| compound | symmetry | case | theory | result | experimental value |
|---|---|---|---|---|---|
| stannite-type Cu2CdSiTe4 | - | +1% isotropic strain within the (001) plane | HSE06 | cell length a 6.226 Å; lattice constant c 11.76 Å; crystallographic density D_x 5.669 g/cm3; nearest-neighbor distance averaged over all atoms 2.597 Å; shortest Si–X distance (X in the first shell) 2.542 Å; maximum distance from Si to its first-shell neighbors 2.542 Å | unstrained Cu2CdSiTe4 (tetragonal, I-42m): a = 6.11 Å, density = 5.8811 g/cm³ (calculated from X-ray cell) |
| CsRbK2O4 | C2 | - | PBEsol | compression modulus 30 GPa | - |